First-principles data

gaseous TeF3⁻, singlet, anion of: tellurium trifluoride by ωB97X-D3(BJ) → min. Te-F distance (centre to ligand) 1.927 angstrom, longest center-to-ligand Te–F distance 2.047 angstrom, smallest F–Te–F bond angle 84 °, max. bond angle F-Te-F 169 °
gaseous TeF5, name: tellurium pentafluoride by ωB97X-D3(BJ) → min. Te-F distance (centre to ligand) 1.824 angstrom, longest center-to-ligand Te–F distance 1.884 angstrom, smallest F–Te–F bond angle 90 °, max. bond angle F-Te-F 180 °
gaseous TeF6⁺, doublet, cation of: tellurium hexafluoride by ωB97X-D3(BJ) → min. Te-F distance (centre to ligand) 1.789 angstrom, longest center-to-ligand Te–F distance 2.435 angstrom, smallest F–Te–F bond angle 77 °, max. bond angle F-Te-F 180 °